Calculated properties

TiPd₅Cu₂ in #139; DFT (r2SCAN); enthalpy of formation -0.4 eV atom⁻¹
Mg₂La₄Ir₅RhGa₈ in #121; DFT (PBEsol); enthalpy of formation -0.6 eV atom⁻¹
Pd₂InAl in #123; hybrid DFT (HSE06) (remark: doubtful: it includes the strain energy of another functional's geometry); enthalpy of formation -0.9 eV atom⁻¹
Ba3AlO in Pm-3m; MACE-MPA-0 (machine-learned potential); enthalpy of formation -1.1 eV atom⁻¹